First-principles data

B3LYP predicts that Y8CrV7O32 [I-4, No. 82] (remark: the magnetic order is undecided) has a magnetic moment per atom of 0.02 μB/atom.
r²SCAN predicts that In5As3Se3 [Pmm2, No. 25] has a formation energy from the elements of -0.52 eV per atom.